TlBr2I (space group C2/m) by r2SCAN meta-GGA -> hole mass (harmonic mean over directions) 1.171 m_e
Ra₂Mg₄Se₅S (space group C2) by DFT (PBEsol) -> hole mass (harmonic mean over directions) 0.365 m_e, shear modulus (Hill average) 26.58 GPa, Young's modulus (Hill average) 67.55 GPa, highest zone-centre vibration of the computed cell 292.9 cm⁻¹, energy of mixing from RaMg2S3 and RaMg2Se3 in the Immm structure 1.383 meV/atom, Poisson's ratio (Hill average) 0.271